Fe5Ga7 (I4mm) was studied in MACE-MPA-0 (machine-learned potential) (remark: without LO-TO splitting), where its top zone-centre optical mode equals 310 cm⁻¹.